Simulation summary

PBE run on Pd₂Rh (C2/m), uniaxial [100] strain of -1.5% finished: longest Rh–neighbour distance in the first coordination sphere = 2.806 Å, mean transverse normal strain = 0.514 %
PBEsol run on RhCo2 (C2/m), -2% uniaxial strain along [010] finished: longest Rh–neighbour distance in the first coordination sphere = 2.626 Å, mean transverse normal strain = 0.594 %
PBE run on PtRhO₄ (Pmmm), -1.2% isotropic strain within the (001) plane finished: longest Rh–neighbour distance in the first coordination sphere = 2.006 Å, ε⊥ (normal to the (001) plane) = 0.708 %
PBE run on Pd3Rh3SbBi5 (Cm), +1.2% uniaxial strain along [010] finished: longest Rh–neighbour distance in the first coordination sphere = 2.927 Å, mean transverse normal strain = -0.454 %